Simulation summary

| compound | case | method | remark | result |
|---|---|---|---|---|
| free-standing ZrO2 slab (parent phase: polar orthorhombic Pca21, orientation: (100), cation layers: 6) | unpassivated film, lattice optimized in the film plane, pre-relaxation areas, c is the polar axis | r²SCAN+rVV10 | not checked against measurements; the film left that phase as it relaxed, and what it became depends on the search | mean bond length of O bound to 2 cations (at the surface) 1.99 Å; mean Bader charge of O bound to 2 cations (at the surface) -1.24 e; mean bond length of O bound to 4 cations (at the surface) 2.23 Å; mean Bader charge of O bound to 4 cations (at the surface) -1.37 e |
| isolated slab with 6 metal-atom layers built from bulk P42/nmc Hf0.5Zr0.5O2 in the (110) orientation | indices based on a 3.6 × 3.6 × 5.2 Å unit cell, layered Hf/Zr ordering, 1 adsorbed H2O per face, 26 Å² surface cell | r²SCAN+rVV10 | not checked against measurements; it may have no barrier to the lower form; only metastable | mean bond length of O bound to 2 cations (at the surface) 2.02 Å; mean Bader charge of O bound to 2 cations (at the surface) -1.25 e; mean bond length of O bound to 3 cations (at the surface) 2.13 Å; mean Bader charge of O bound to 3 cations (at the surface) -1.35 e; mean bond length of OH bound to 2 cations (at the surface) 2.17 Å; mean Bader charge of OH bound to 2 cations (at the surface) -0.68 e |
| a free-standing (100) film of 6 cation layers cut from antipolar orthorhombic (Pbca) HfO2 | indexed on a 10.0 × 5.2 × 5.0 Å cell, at -1.5% biaxial strain, bare | r²SCAN+rVV10 | not checked against measurements | mean bond length of O bound to 2 cations (at the face with the lower vacuum level) 1.98 Å; mean Bader charge of O bound to 2 cations (at the face with the lower vacuum level) -1.24 e; mean bond length of O bound to 4 cations (at the face with the lower vacuum level) 2.19 Å; mean Bader charge of O bound to 4 cations (at the face with the lower vacuum level) -1.36 e |